Simulation summary

Compound & Case & Theory & Shortest Zn-Mo contact [Å] & Bader-analysis charge state of the zinc solute (negative = electrons gained) [e] & Increase in normal expansion over the pure, solute-free grain boundary [Å] \\
\hline
zinc-containing Σ = 7 (321)[1̄11] symmetrical tilt boundary in body-centred cubic Mo & substituting for Mo, 1.08 solute atoms per nm² & DFT-r2SCAN & 2.54 & -0.36 & -0.04 \\